r²SCAN + SOC predicts that SrMgF4 [P21/c] has a SOC-induced valence-band spin splitting of 0.00 meV, a k-linear spin-splitting coefficient of the valence band of 0.00 eV Å, a spin splitting of the conduction band of 0.00 meV and a spin-splitting parameter α of the conduction band of 0.00 eV Å.

r2SCAN gives Ni₇AlAs₂Te₂ [I4/mmm] an imaginary part of the interband dielectric function at 0.5 eV of 43, an imaginary part of the interband dielectric function at 0.75 eV of 44, an imaginary part of the interband dielectric function at 1 eV of 69, an imaginary part of the interband dielectric function at 1.25 eV of 50, an imaginary part of the interband dielectric function at 1.5 eV of 30 and an imaginary part of the interband dielectric function at 2 eV of 17.